{"formula": "Ag1 Au1 O4 Sc2", "sg": "No. 10", "case": "temperature: 300, carriers: holes, doping: 19", "xc": "DFT (r2SCAN)", "deformation potential E_def of the valence band [eV]": 2.6, "ε∞ used in AMSET": 5.9}